Calculated properties

VMoGe4 (P21/m), (010) surface, 5.2 Å film
functional: DFT (r2SCAN)
remark: doubtful: it includes the strain energy of another functional's geometry
surface formation energy: 1.70 J/m²

PdNiIn3(11-20) (P3m1), thickness t = 8.9 Å
functional: revPBE
remark: doubtful: it includes the strain energy of another functional's geometry
surface formation energy: 0.76 J/m²

Si2CGe(11-20) (R3m), thickness t = 5.2 Å
functional: WC
remark: doubtful: it includes the strain energy of another functional's geometry
surface formation energy: 0.90 J/m²

TaFeP(001) (Pnma), thickness t = 3.4 Å
functional: PET-MAD-S 1.6 (machine-learned potential)
surface formation energy: 2.83 J/m²

NaLiAl2S4(11-20) (P3m1), thickness t = 5.8 Å
functional: PET-MAD-S 1.6 (machine-learned potential)
surface formation energy: 0.26 J/m²

rock-salt barium telluride(110) (Fm-3m), thickness t = 19.7 Å
functional: DFT (PBE)
surface formation energy: 0.56 J/m²

Mo3CrN4(11-20) (P-6m2), thickness t = 5.6 Å
functional: DFT (PBE)
remark: doubtful
surface formation energy: 2.14 J/m²

ordered Mg0.5Zn0.5O(010) (Pmc2_1), thickness t = 5.6 Å
functional: rigid-ion Morse (force field)
surface formation energy: 1.21 J/m²

TiVSi4(110) (F222), thickness t = 6.1 Å
functional: DFT (PBEsol)
remark: doubtful: it includes the strain energy of another functional's geometry
surface formation energy: 2.60 J/m²

TiCu (P-6m2), (11-20) surface, 5.4 Å film
functional: PET-MAD-S 1.6 (machine-learned potential)
surface formation energy: 1.73 J/m²

HfZr2N3(100) (C2/m), thickness t = 13.7 Å
functional: PET-MAD-S 1.6 (machine-learned potential)
surface formation energy: 1.39 J/m²

ordered Zr0.5Ti0.5O2(100) (C2/m), thickness t = 12.1 Å
functional: DFT (LDA)
remark: doubtful: it includes the strain energy of another functional's geometry
surface formation energy: 0.97 J/m²

HfTiMo2Si4(100) (C2/m), thickness t = 12.5 Å
functional: DFT (r2SCAN)
surface formation energy: 2.24 J/m²

InAl2Sb3 (Imm2), (010) surface, 6.7 Å film
functional: PET-OMAD-S (machine-learned potential)
surface formation energy: 0.60 J/m²

nickel(111) (Fm-3m), thickness t = 6.0 Å
functional: PW91
surface formation energy: 1.89 J/m²
lab value: Ni (Fm-3m): mean surface energy = 1.94 J/m² (at melting point, in vacuum, zero creep)

rock-salt thallium(I) bromide(001), thickness t = 16.9 Å
functional: SevenNet-l3i5 (machine-learned potential)
surface formation energy: 0.06 J/m²

barium diselenide(010) (C2/c), thickness t = 4.8 Å
functional: DFT (LDA)
surface formation energy: 0.54 J/m²

In3AsSb2 (P3m1), (11-20) surface, 9.0 Å film
functional: MACE-MPA-0 (machine-learned potential)
surface formation energy: 0.39 J/m²

NiAl5(100) (Cmmm), thickness t = 7.8 Å
functional: revPBE
remark: doubtful: it includes the strain energy of another functional's geometry
surface formation energy: 1.04 J/m²

MoTiC2 (P-6m2), (11-20) surface, 5.4 Å film
functional: RPBE
remark: doubtful: it includes the strain energy of another functional's geometry
surface formation energy: 2.03 J/m²

Hg3In (Pmmn), (100) surface, 11.4 Å film
functional: DFT (PBE)
surface formation energy: 0.15 J/m²

C54 TiSi2 (Fddd), (001) surface, 8.5 Å film
functional: DFT (PBE)
remark: doubtful: it includes the strain energy of another functional's geometry
surface formation energy: 1.89 J/m²

Ge2N2O (Cmc21), (010) surface, 5.8 Å film
functional: SevenNet-l3i5 (machine-learned potential)
surface formation energy: 1.58 J/m²

Zr2N(001) (P4_2/mnm), thickness t = 8.2 Å
functional: DFT (LDA)
remark: doubtful: it includes the strain energy of another functional's geometry
surface formation energy: 2.58 J/m²